Computed values

InAs, (10-10) slab, thickness of about 8 Å, with substitution of the outermost As by Sb | DFT (PBE) | mean nearest-neighbor separation 2.708 Å | vertical height h between the lowest and highest atoms 6.298 Å | distance from a substituted site to the nearest host atom in the film 2.781 Å
GeSi3 [R3m], Ga substituting for Si (next to 4 Si), under +1% of biaxial strain in the (0001) plane ({111} on the underlying cubic axes), 8.33% Ga | DFT (PBEsol) (remark: doubtful) | c-axis lattice parameter 18.96 Å | doped-site bond distance d_avg, averaged over the 4 nearest neighbours 2.387 Å
monoclinic Hg2Zn3S5 [Cm, No. 8], arsenic substitutional on sulfur (site 2 of 5), 1 in every 15 substituted | DFT (r2SCAN) | a-axis lattice constant 6.807 Å | b 3.931 Å | c-axis lattice parameter 16.68 Å | doped-site bond distance d_avg, averaged over the 4 nearest neighbours 2.411 Å | volumetric strain based on volume per atom 0.610 %
monoclinic In2GaAl3Sb6 [Cm, No. 8] | DFT (r2SCAN) | ΔH_f -0.2 eV per atom
TaNb2AsP2 [Cm], S substituting for P (site 3 of 4), 1 in 12 | revTPSS (remark: doubtful: it includes the strain energy of another functional's geometry) | substitution energy E_sub -0.1 eV
CoNiSi4 [C2/m], (100) surface, 18.5 Å film | DFT (PBE) | work function Φ 4.9 eV
tetragonal PbSnO2 [P4mm, No. 99], two-dimensional structure, 3-layer | DFT-LDA (remark: doubtful) | E_vac − E_CBM 5.3 eV
orthorhombic MgSnO2I2 [Pmm2, No. 25] | PBE+D3 | DOS within ~0.2 eV of E_F 0.192 states/eV per atom
rhombohedral ScSbSe2Te [R3m, No. 160] | SevenNet-l3i5+D3(BJ) (machine-learned potential) | lowest Γ-point phonon frequency excluding acoustic modes (imaginary reported as negative) 46.41 1/cm
InGaS3 [R3c], (11-20) surface, 9.5 Å film | DFT (PBEsol) | ionization energy 6.5 eV
In2GaAlN4 [I-4], under +1.5% of biaxial strain in the (001) plane | DFT (PBEsol) | calculated largest E_g near the Fermi energy 0.829 eV | calculated gap between the highest occupied and lowest unoccupied levels 0.829 eV
TlGaTe2 [I4/mcm], (100) surface, 8.4 Å film | HSE06@PBE | calculated smallest direct gap 1.437 eV
hcp La [P63/mmc], (0001) surface, 12.1 Å film | PBE+D3(BJ) (remark: doubtful: it includes the strain energy of another functional's geometry) | surface formation energy 0.9 J/m2
trigonal Mg4S2SeTe [P3m1, No. 156], neutral fluorine interstitial defect, supercell size: 32 atoms | r2SCAN+D3(BJ) (remark: doubtful: the moment doesn't fit the electron count, so bands are partly filled on this k-mesh) | net magnetic moment of the simulation cell (spin only) 0.556 μB | largest local spin magnetic moment μ_spin 0.142 μB
LiGaTe2, (11-20) slab, roughly 11 angstroms thick, using the ordered phase's crystallographic axes, outermost tellurium atoms replaced by sulfur | DFT (r2SCAN) | ionization energy 5.4 eV
MgPbZr2S6 [Pm], neutral Zr vacancy, 30-atom cell, from the pure elements | DFT (PBE) (remark: doubtful: it includes the strain energy of another functional's geometry) | formation energy 4.7 eV
tetragonal TaTiC2 [P4/mmm, No. 123], (110) surface, 6.6-Å-thick slab | DFT (PBEsol) | surface formation energy 1.8 J/m2
Ti2Ni2GeSi [P21/m], (010) surface, 3.7 Å film | DFT (PBEsol) | DOS within ~0.2 eV of E_F 0.893 states/eV per atom
orthorhombic HfTiN [Cmmm, No. 65] | PET-OMAD-S (machine-learned potential) | ΔH_f -1.4 eV per atom
monoclinic Ir2PtNiSi4 [Pm, No. 6] | MACE-MPA-0 (machine-learned potential) | VRH shear modulus G 85.68 GPa | modulus of elasticity (Hill average) 223.6 GPa | ν_VRH 0.305
anti-NiAs-type NbN, (10-10) surface, 5.2-Å-thick slab | DFT-LDA | DOS within ~0.2 eV of E_F 0.763 states/eV per atom
tetragonal Si2CGe [P-4m2, No. 115], neutral germanium monovacancy, 32-atom supercell, referenced to the pure elements | SevenNet-0 (machine-learned potential) (remark: doubtful: it relaxed to a cell whose proportions differ from the given one's by over 8%) | formation energy -0.1 eV
HfZrS2Se2 [Pm], neutral H interstitial, 24-atom cell, from the pure elements | PET-OMAD-S+D3(BJ) (machine-learned potential) | formation energy 0.4 eV
trigonal SnPtS2Se2 [P3m1, No. 156], neutral selenium-on-platinum antisite defect, 24-atom supercell, referenced to the pure elements | LAK (remark: doubtful: it includes the strain energy of another functional's geometry) | formation energy 2.9 eV